DFT results

| Formula | Case | Functional | Remark | Bader net atomic charge (NAC) of Sc [e] | Q<sub>Bader</sub>(ligands, total) [e] | Outward displacement of the Sc atom [angstrom] | d<sub>min</sub>(Sc–surface) [angstrom] | Number of bonds still linking the Sc atom to the surface |
|---|---|---|---|---|---|---|---|---|
| 5-fold site on the ScF<sub>3</sub>(100) surface | top Sc atom (originally bonded to 5 F) carrying 1 tfac (the surface has 1 F fewer; tfac = trifluoroacetylacetonate), 1.62 nm² surface cell | r2SCAN+rVV10 | includes a rearrangement of the surface | 2.27 | -0.65 | 0.08 | 2.00 | 5 |